{"formula": "Ni2TiO4", "sg": "No. 65", "xc": "r2SCAN", "calculated bandgap energy [eV]": 2.15}